Simulation summary

We ran DFT (r2SCAN) on the 119Sn Mössbauer spectrum of SrSn(IO3)6 (space group R-3) and found that its Sn isomer shift relative to CaSnO3 or SnO2 is 0.08 mm/s, its QS(Sn) is 0.09 mm/s, its Vzz(Sn) is -1.10 ×10²¹ V/m² and its tin electric field gradient (EFG) asymmetry parameter is 0.00.
We ran DFT (r2SCAN) on Na2CdSiO4 (space group I-4) and found that its mean Bader atomic volume of sodium is 9.0 Å^3, its mean Bader atomic volume of cadmium is 18.0 Å^3, its mean Bader atomic volume of silicon is 2.9 Å^3 and its mean Bader atomic volume of oxygen is 17.6 Å^3.